First-principles data

monoclinic HfO2, vanadium-on-Hf substitution, charge -2, spin 3/2, about C1 symmetry | HSE06 hybrid DFT | integrated spin density summed over all Hf sites 0.05 electrons | integrated spin density summed over all O sites 0.25 electrons | integrated spin density summed over all V sites 2.70 electrons